Computed values

formula, space group, case, method, remark, result
Cs2CdGeS2O2, C2, -, DFT (r2SCAN), doubtful: the cell and its end members may not have kept one structure, enthalpy of mixing ΔH_mix from the I4̄ end members Cs₂CdGeO₄ and Cs₂CdGeS₄ 48.15 meV per atom
Al₂In₃P₄Sb, #160, "(112̄0) surface plane, 6.2 Å thick film", DFT-PBEsol, -, electron affinity χ 4.85 eV
Sn₇Ir₃, #229, "Ni replacing Ir, 1-in-12 replacement", HSEsol, -, mean density of states in a window of roughly ±0.4 eV centred on E_F 0.198 states/eV per atom
MgCd3Te4, P-43m, "Sb substituting for Te, 1 in 16", DFT (r2SCAN), doubtful, net μ_spin per cell 1 Bohr magnetons; maximum site-projected spin moment 0.191 Bohr magnetons
LiNbO3-type TiMgO₃, #161, "Mo replacing Ti, 1-in-8 replacement", vdW-DF, -, net μ_spin per cell 2 Bohr magnetons; maximum site-projected spin moment 1.394 Bohr magnetons
fischesserite (AuAg₃Se₂), -, "Pb replacing Au, 1-in-4 replacement", hybrid DFT (HSE06), doubtful: it includes the strain energy of another functional's geometry, substitution energy 1.46 eV
Ga₂HgZn₃V₂, #69, -, DFT (r2SCAN), -, S-wave velocity of the polycrystalline material 2.811 km/s; Debye temperature Θ_D from the average sound velocity 379.9 K
InPd₂SbBi, #12, -, SOGGA, -, mean density of states in a window of roughly ±0.4 eV centred on E_F 0.351 states/eV per atom